First-principles data

Calculations on a ScSi/Si(111) Schottky junction, with interfacial Te with r2SCAN with HSE06 band edges (remark: this method failed its lab check) yield an n-SBH of 0.47 eV and a p-SBH of 0.65 eV.

With r2SCAN with HSE06 band edges, we obtain for Au5Sn on InGaAs2(001) (remark: this method failed its lab check) an n-SBH of 0.09 eV and a p-SBH of 0.43 eV.

With r2SCAN+rVV10 with HSE06 band edges, we obtain for the VN(100)/LaLuO3(100) interface (remark: this method failed a lab check: a barrier's change between two metals on one substrate) an n-SBH of 3.04 eV and a p-SBH of 3.51 eV.

Calculations on CoGa3 on β-Ga2O3(001) with r2SCAN with HSE06 band edges (remark: this method failed its lab check) yield an n-SBH of 0.83 eV and a p-SBH of 3.36 eV.

Calculations on NbSe2/single-layer phosphorene with r2SCAN+rVV10 with HSE06 band edges (remark: this method failed a lab check: a barrier's change between two contacts, against spectra) yield an n-SBH of 1.316 eV and a p-SBH of 0.201 eV.

With r2SCAN+rVV10 with HSE06 band edges, we obtain for fluorite-structured BaF2(110) with a Ru(0001) overlayer an n-SBH of 3.47 eV.

Calculations on a Sc2Pt/Si(001) Schottky junction with r2SCAN with HSE06 band edges (remark: this method failed its lab check) yield an n-SBH of 0.10 eV and a p-SBH of 1.02 eV.

With r2SCAN with HSE06 band edges, we obtain for a PtSi/Si(111) Schottky junction, with interfacial Bi (remark: this method failed its lab check) an n-SBH of 0.58 eV and a p-SBH of 0.54 eV.

With r2SCAN+rVV10 with HSE06 band edges, we obtain for the Hf3Al3C5(0001)/Ag2MoO4(111) interface (remark: this method failed a lab check: a barrier's change between two metals on one substrate) an n-SBH of 1.65 eV and a p-SBH of 1.85 eV.

Calculations on P-6m2 MoC(11-20) on R-3 CaMgC2O6(10-11) with r2SCAN+rVV10 with HSE06 band edges (remark: this method failed a lab check: a barrier's change between two metals on one substrate) yield an n-SBH of 2.78 eV and a p-SBH of 4.41 eV.

With r2SCAN+rVV10 with HSE06 band edges, we obtain for Fm-3m TiC(100) on P42/mnm TiO2(100) (remark: this method failed a lab check: a barrier's change between two metals on one substrate) an n-SBH of 0.74 eV and a p-SBH of 2.63 eV.

Calculations on a WGe2/InP(110) Schottky junction with r2SCAN with HSE06 band edges (remark: this method failed a lab check: a barrier's change between two contacts on one III–V crystal; this method failed a lab check: a barrier's change between two nitrides or other such compounds on Si or Ge) yield an n-SBH of 0.22 eV and a p-SBH of 1.12 eV.